formula; symmetry; system; method; remark; result
cadmium(II) oxide (CdO); Fm-3m, cubic; -; rev-vdW-DF2; -; "N(E) within ~0.2 eV of EF 0.265 states/eV per atom; mean Fermi speed 2.219 10⁵ m/s; G_VRH 47.04 GPa; isotropic Young's modulus in the Voigt–Reuss–Hill (VRH) scheme 126.2 GPa; second-order elastic constant C11 199.2 GPa; second-order elastic constant C12 98.64 GPa"
Fe4Ti3Si; Im-3m; at 15 GPa; PBEsol+DMFT; -; "maximum dynamically screened moment of a d shell in the paramagnetic state 0.054 μ_B; max. instantaneous d moment 1.613 μ_B; quasiparticle mass enhancement 1.249"
MgIn2SiSn2; Ibam; -; r2SCAN; -; volume 25.5 Å3/atom
Sr2GeO2S2; C2/m; -; PBEsol+D3; -; "G_VRH 39.29 GPa; isotropic Young's modulus in the Voigt–Reuss–Hill (VRH) scheme 99.90 GPa; Poisson's ratio from the Hill-averaged bulk and shear moduli 0.271; vL (polycrystal) 5.254 km/s; polycrystalline transverse sound velocity 2.943 km/s"
TaWTiS6; Cm, monoclinic; -; LDA; doubtful: it includes the strain energy of another functional's geometry; formation energy per atom -1.26 eV/atom
Ag7Zr6F31; R-3, rhombohedral; -; evGW0@r2SCAN; -; calculated minimum vertical band gap 6.321 eV
BeCu2GeS4; I-4; -1.5% biaxial strain in the (001) plane, other dimensions held; HSE06; -; "calculated minimum vertical band gap 2.654 eV; median photon energy of the optical transitions 7.129 eV; strain energy per atom 4.346 meV atom⁻¹; mean biaxial stress (tension positive) -2.986 GPa"
Hg5ZnSe5Te; P3, trigonal; -; PET-OMat-S (machine-learned potential); without LO-TO splitting; top zone-centre optical mode 177 cm^-1
Pd2PtB2; C2, monoclinic; -; mBEEF; -; N(E) within ~0.2 eV of EF 0.141 states/eV per atom
Mg3IrAu2; P4/mmm, tetragonal; -; PBEsol; -; formation energy per atom -0.49 eV/atom
ilmenite nickel(II) titanate; -; uniaxial ε_[0001] = +2%, ε⊥ = 0; rigid-ion Morse (force field); -; "strain energy per atom 3.595 meV atom⁻¹; axial stress under uniaxial loading (tensile positive) 5.477 GPa"
CuGa4AlTe8; P-42m; +1.5% uniaxial strain along [001]; HSE06; -; calculated E_gap 1.04 eV